Calculated properties

| Compound | Space group | Case | Method | Remark | Result |
|---|---|---|---|---|---|
| Rb2AuCl | Cmcm | - | HSE06 hybrid DFT | - | calculated minimum direct band gap 0.758 eV |
| Y<sub>3</sub>IrPd<sub>2</sub>Al<sub>3</sub> | P-62m | - | r2SCAN meta-GGA | - | D(E) averaged from about 0.2 eV below to about 0.2 eV above E<sub>F</sub> 0.619 states/eV per atom |
| CaV2PdO8 | P-3 | on the lattice of BaV2PdO8 | DFT (PBEsol) | - | calculated band gap 1.9 eV |
| SrMg<sub>2</sub>Zn<sub>2</sub> | I4/mmm | - | DFT-LDA | - | D(E) averaged from about 0.2 eV below to about 0.2 eV above E<sub>F</sub> 0.611 states/eV per atom |
| Rb<sub>2</sub>GeF<sub>2</sub>Cl<sub>4</sub> | I4/mmm | - | SevenNet-l3i5 (machine-learned potential) | - | cell volume per atom 27 A^3/atom |
| Z phase (TaCrN) | - | +0.75% biaxial strain in the (001) plane | HSE06 hybrid DFT | - | D(E) averaged from about 0.2 eV below to about 0.2 eV above E<sub>F</sub> 0.278 states/eV per atom; strain energy E<sub>s</sub> 3.294 meV per atom; average of the two in-plane principal stresses (tension taken as positive) 6.315 GPa |
| Ti<sub>5</sub>Ru | Cmmm | - | DFT-LDA | doubtful: it includes the strain energy of another functional's geometry | E<sub>f</sub> -0.2 eV/atom |
| ZrAs | P6<sub>3</sub>/mmc | started as NiAs type | r2SCAN meta-GGA | - | product of resistivity and electron mean free path in the ab plane 22.66 10⁻¹⁶ Ω m²; c-axis resistivity–mean free path product 10.76 10⁻¹⁶ Ω m²; total energy with respect to the P63/mmc structure 63.03 meV per atom |
| Ba<sub>2</sub>ZrSnO<sub>6</sub> | Fm-3m | - | r2SCAN meta-GGA | doubtful: two programs disagree under PBEsol | orientation-averaged phonon thermal conductivity at 300 K 8.452 W/mK; average lattice thermal conductivity of the isotopically pure crystal at 300 K 8.559 W/mK |
| CuAg<sub>3</sub>Si<sub>2</sub>Se<sub>6</sub> | P1 | - | r2SCAN meta-GGA | - | electron effective mass 0.14 m_0 |
| Ca<sub>2</sub>Zn<sub>3</sub>CdSe<sub>4</sub>Te<sub>2</sub> | P1 | - | r²SCAN+D3(BJ) | - | m<sub>h</sub>* (harmonic average over directions) 0.361 m_0 |
| Ba2Cu3O5 | Cmmm | - | HSE06 hybrid DFT | - | D(E) averaged from about 0.2 eV below to about 0.2 eV above E<sub>F</sub> 0.266 states/eV per atom |
| TlGa<sub>3</sub>Al<sub>2</sub>P<sub>6</sub> | P3m1 | - | r2SCAN meta-GGA | - | lowest zone-center optical phonon frequency (negative if imaginary) 36.60 cm-1 |
| chalcopyrite ZnSiN<sub>2</sub> | - | - | PBEsol+U | - | ε<sub>s</sub> 9 |
| Sc<sub>2</sub>AlN<sub>3</sub> | Immm | -1.5% uniaxial strain along [001] | HSE06 hybrid DFT | - | calculated minimum direct band gap 2.898 eV; strain energy E<sub>s</sub> 3.428 meV per atom; uniaxial stress (tension positive) -6.942 GPa |
| NbTi<sub>3</sub>C<sub>2</sub> | Pm | - | PET-OMat-S (machine-learned potential) | - | G<sub>H</sub> 42.28 GPa; Hill-averaged Young's modulus 116.2 GPa; ν<sub>VRH</sub> 0.374; longitudinal wave velocity of the polycrystalline aggregate 6.286 km/s; polycrystalline transverse sound velocity 2.818 km/s; θ<sub>D</sub> from elastic constants 397.0 K |